Simulation summary

| Formula | Symmetry | Method | Remark | Result |
|---|---|---|---|---|
| InAlF4 | P4/mmm | hybrid DFT (HSE06) | - | calculated min. direct gap 4.12 eV |
| MoCuGa4 | I4/mmm | DFT (r2SCAN) | - | net spin moment 0.00 μB/atom |
| Tl2Nb3S6 | R32 | r2SCAN+rVV10 | - | calculated band gap 0.00 eV |
| Pd5HgSe | P4/mmm | DFT (r2SCAN) | - | majority-minus-minority spin polarisation of the current 0.0 %; min. plasma freq. over all directions 2.83 eV; ω_p (maximum over directions) 3.22 eV; resistivity scaling figure of merit ρ_0 × λ 26.9 10⁻¹⁶ Ω m²; best-axis ρλ product 26.9 10⁻¹⁶ Ω m²; ρλ along the worst axis 26.9 10⁻¹⁶ Ω m² |
| La2TeI | R-3m | r2SCAN+rVV10 | - | net spin moment 0.00 μB/atom |
| Ba4CdSn6 | P-6m2 | r2SCAN+rVV10 | - | formation enthalpy -0.70 eV per atom |
| Li2Mo3Ir15 | C2/m | DFT (r2SCAN) | - | R(58.4 nm) from TDDFT 31.3 %; R(30.4 nm) from TDDFT 2.36 %; TD-DFT optical penetration depth δ_p at λ = 58.4 nm 3.9 nm; TD-DFT optical penetration depth δ_p at λ = 30.4 nm 10.6 nm |
| RaBeO2 | Cmce | DFT (r2SCAN) | - | net spin moment 0.00 μB/atom |
| Na2S2O8 | P-1 | DFT (r2SCAN) | - | formation enthalpy -1.49 eV per atom |
| alpha-ZrNCl | - | r2SCAN+D4 with independent particles and r2SCAN+D4's gap, where absorption reaches 1 per μm | - | photon energy at α = 1 × 10⁴ cm⁻¹ 2.24 eV |
| K4S3Cl2 | Cmc2_1 | r2SCAN+rVV10 | - | net spin moment 0.00 μB/atom |
| LaScN2 | R-3m | r2SCAN+rVV10 | without LO-TO splitting | highest-frequency Γ mode without LO–TO splitting 558 cm⁻¹ |
| Li4ZnTeO6 | C2 | DD-r2SCANH with spin-orbit coupling | - | E_g^dir − E_g (DD-r2SCANH) 0.17 eV |
| Li2MnF4 | Cmmm | r2SCAN+U | - | volume 11.1 Å³/atom |
| CaMgGe | P4/nmm | an independent-particle absorption spectrum (r2SCAN, shifted to G0W0's gap) | on G0W0's gap | birefringence at a wavelength of 1064 nm 0.011; optical constant n at 1064 nm 3.98 |
| KBa(BH4)2 | R-3m | r2SCAN+rVV10 | - | net spin moment 0.00 μB/atom |